Sr2Zn4GaAl3 (P-4m2) | DFT-r2SCAN | nearest-neighbour Zn–Al distance: 2.59 Å | nearest-neighbour Zn–Ga distance: 2.63 Å | nearest-neighbour Sr–Zn distance: 3.31 Å
C$_{10}$H$_{14}$O$_{5}$ (P$\bar{1}$) | r²SCAN+rVV10 | number of electrons in occupied 2p states per C atom: 2.7 | VBM-referenced center of mass of the occupied C 2p partial DOS: -5.00 eV | number of electrons in occupied 1s states per H atom: 0.7 | VBM-referenced center of mass of the occupied H 1s partial DOS: -5.23 eV | number of electrons in occupied 2p states per O atom: 4.4 | VBM-referenced center of mass of the occupied O 2p partial DOS: -3.73 eV